First-principles data

amorphous InGaZnO₄ with 6.9 OH/nm², band of the Al-O stretch of OH bonded to Al and In (2 modes per cell) at the reacting site before the step O-H* + O-AlMe2* → (O)2AlMe* + CH4 (earlier: AlMe3 monomer binds at O-H and loses Me as CH4), supercell cross-section 1.2 nm² by r2SCAN+rVV10 (remark: one small patch, and a learned potential made the glass; noisy force constants) => Cartesian IFC between the bonded atoms in the bond direction 8.9 eV/Å², weight of the assigned motion in the band 38 %